[r2SCAN meta-GGA] In2AlTe4 (I-42m) (remark: doubtful: it relaxed to a cell whose proportions differ from the given one's by over 8%): E_f = -0.42 eV per atom
[SevenNet-l3i5 (machine-learned potential)] YGaGe (P3m1), (11-20) face, 6.2 Å thick film: surface formation energy = 0.73 J m⁻²
[HSE06 hybrid DFT] Ge6SnTe8 (R-3): computed Eg = 0.26 eV
[optPBE-vdW] WMo2O8, neutral missing oxygen atom (2-fold site) in a sheet, 33-atom supercell (remark: doubtful): work function φ = 6.15 eV
[r2SCAN+SOC] Pb2ZrTiO6 (Cm), antimony-on-zirconium substitution, 1 out of 4 (remark: doubtful: it includes the strain energy of another functional's geometry): energy of substitution = 7.84 eV
[DFT (PBEsol)] Nb4ZnAlC2 (P-6m2), zirconium-on-niobium substitution (site 1 of 2), 1 out of 16: electronic density of states near the Fermi level (within about 0.4 eV) = 0.420 states/eV per atom
[MS0] TaRhAl2 (P4/mmm), titanium-on-tantalum substitution, 1 out of 8: electronic density of states near the Fermi level (within about 0.4 eV) = 0.309 states/eV per atom
[HSE06 hybrid DFT] AgZnGaS3 (Cm), (010) face, 3.8 Å thick film: average nearest-neighbour interatomic distance = 2.259 Å, vertical distance between the film's topmost and bottommost nuclei = 2.402 Å, shortest interatomic distance d_min = 2.195 Å
[optB88-vdW] Al4HfZr2C6 (R3m), indium-on-aluminum substitution (site 2 of 4), 1 out of 16 (remark: doubtful: it includes the strain energy of another functional's geometry): energy of substitution = 2.67 eV
[DFT (PBEsol)] Rb2TeAt6 (I4/m), neutral Te-on-At antisite (5-fold site), 36-atom cell: computed width of the largest electronic gap close to EF = 0.981 eV, computed energy gap between occupied and unoccupied states = 0.000 eV
[r2SCAN meta-GGA] TiNb (I4/mmm): unit cell dimension a = 4.653 Å, lattice constant c = 12.97 Å, mass density = 6.660 g/cm³, average nearest-neighbour interatomic distance = 2.816 Å, shortest interatomic distance d_min = 2.796 Å
[SCAN+rVV10] Mg2Pd4Sn3 (C2/m), (001) face, 9.1 Å thick film: electronic density of states near the Fermi level (within about 0.2 eV) = 0.650 states/eV per atom
[r2SCAN meta-GGA] U2Ru2Sn (P4/mbm), zinc-on-tin substitution, 1 out of 6: energy of substitution = 0.76 eV
[PET-OMat-S+D3(BJ) (machine-learned potential)] In5AsSb4 (Imm2): E_f = -0.05 eV per atom
[r2SCAN meta-GGA] In5GaP2Sb4 (Pmm2), neutral native gallium interstitial, 24-atom supercell: maximum change in position of a host atom = 0.182 Å
[r2SCAN meta-GGA] EuPtSi (P213), neutral missing platinum atom, 24-atom supercell: electronic density of states near the Fermi level (within about 0.4 eV) = 2.162 states/eV per atom, spin polarization P close to the Fermi level = 87.74 %, net μ_spin per cell = 55.76 μ_B, largest on-site spin moment = 6.860 μ_B